Simulation summary

Q: What does DFT-r2SCAN give for interstitial O near a-SiO₂ on a-InGaZnO₄, model 2 (1.1 Å into the amorphous InGaZnO4 from interface 2, bonded to 2 In + 1 Zn at charge +2, bonded to 2 In + 1 Zn at charge -2) (remark: one site in one model; shallow levels aren't counted; the defect moves or rebonds away from this site)?
A: The stable defect charge at EF − EV = 0, with EV that of a-InGaZnO₄ is 1 e and the defect charge state with the Fermi level at the conduction band edge of amorphous InGaZnO₄ is -2 e.

Task: estimate the DFT-r2SCAN result for Al on Ga's site with added F near the interface of amorphous Al2O3 on amorphous InGaZnO4 (2.2 Å into the amorphous InGaZnO4 from interface 1) (remark: one site in one model; shallow levels aren't counted).
Answer: stable defect charge at EF − EV = 0, with EV that of a-InGaZnO₄ 1 e and defect charge state with the Fermi level at the conduction band edge of amorphous InGaZnO₄ -1 e